PBEsol predicts that LiCuGa2Se4 in I-4 (+1.5% uniaxial strain along [110], other dimensions held) (remark: doubtful) has a static ε_r of 11.

PBEsol predicts that In3BPSb3 in R3m, no. 160 has a bulk modulus of 54 GPa.